InGaZnO4 in the amorphous phase, O atom (bonded to 1 In and 2 Ga; 3.88 Å from the defect) at interstitial H (charge -1; as a hydroxyl; nearest metals In at 2.5 Å, Ga at 2.6 Å, Ga at 2.7 Å, In at 2.8 Å and Ga at 2.9 Å); r2SCAN (remark: such values missed their lab check; a learned potential made the glass; metals trap two of the electrons, and in HSE06 such forms are almost never as stable as charge +1); quadrupole coupling C_Q of ¹⁷O 5.96 MHz; field-gradient asymmetry η 0.46